r2SCAN predicts that monoclinic BiScO4 (P2/c, #13) has a heat of formation of -2.14 eV/atom.

r2SCAN predicts that monoclinic Y2Mo3Si4 (P2_1/c, #14) has a heat of formation of -0.69 eV/atom.

r²SCAN0 gives orthorhombic PbSnO4 (Cmmm, #65) a heat of formation of -1.36 eV/atom.

r2SCAN predicts that orthorhombic TiCoSi (Pnma, #62) has a heat of formation of -0.76 eV/atom.

r2SCAN predicts that trigonal LaAuTe2 (P3m1, #156) (non-spin-polarized) has a heat of formation of -1.12 eV/atom.

r2SCAN predicts that tetragonal Nb5S4 (I4/m, #87) has a heat of formation of -1.02 eV/atom.

r2SCAN predicts that CsAlS2 (I4/mcm) has a heat of formation of -1.41 eV/atom.

r2SCAN gives orthorhombic Li2PdCl4 (Cmce, #64) a heat of formation of -1.46 eV/atom.

r2SCAN predicts that monoclinic Sr8Bi4O17 (Cm, #8) has a heat of formation of -2.19 eV/atom.

r2SCAN predicts that triclinic potassium tetraborate (P-1, #2) has a heat of formation of -2.57 eV/atom. As measured, K2B4O7 (phase not stated) has a formation enthalpy of -796.9 kcal/mol, or -2.658 eV/atom (polycrystal, 298 K, solution calorimetry).

r2SCAN predicts that tetragonal zinc selenate (I-4, #82) has a heat of formation of -1.01 eV/atom. Experimentally, ZnSeO4 (phase not stated) has a formation enthalpy of -674 kJ/mol.

r²SCAN+rVV10 predicts that orthorhombic Ti5In2Sb (Fmmm, #69) has a heat of formation of -0.36 eV/atom.